First-principles data

HSE06 on r²SCAN geometries gives a Ga atom (bonded to 5 O; 2.88 Å from the defect) at interstitial H (charge -1; as H on metal; nearest metals Ga at 1.8 Å, In at 2.0 Å, Ga at 2.9 Å, In at 2.9 Å and In at 3.0 Å) in InGaZnO<sub>4</sub> in the amorphous phase (remark: such values missed their lab check; a learned potential made the glass; usually not the lowest form at this charge; the sign means little, as η is near 1) a ⁷¹Ga NMR quadrupolar coupling parameter C_Q of 18.3 MHz.